Simulation summary

Q: What does HSE06 give for interstitial H near the interface of orthorhombic Hf0.5Zr0.5O2(100) on amorphous Al2O3 (3.5 Å into the amorphous Al2O3 from interface 1, bonded to 1 O at charge +1, bonded to 2 Al at charge -1) (remark: one site in one model; one charge is only metastable; its depth differs with its charge; this method missed its lab check)?
A: The transition level above valence band of orthorhombic Hf0.5Zr0.5O2 (+1/0) is 5.78 eV, the transition level below conduction band of orthorhombic Hf0.5Zr0.5O2 (+1/0) is -0.21 eV, the transition level above valence band of amorphous Al2O3 (+1/0) is 5.32 eV and the transition level below conduction band of amorphous Al2O3 (+1/0) is 0.12 eV.

Task: estimate the r²SCAN result for H interstitial near the o-Hf0.5Zr0.5O2(100)/a-SiO2 interface (1.8 Å from interface 1 in a-SiO2, bonded to 1 O for q = +1 and to 1 Si for q = -1) (remark: one site in one model; one charge is only metastable; the H stays a proton, with its electrons on the stack's own atoms; its depth differs with its charge; the same calculation in HSE06 missed its lab check).
Answer: transition level above valence band of orthorhombic Hf0.5Zr0.5O2 (+1/0) 4.67 eV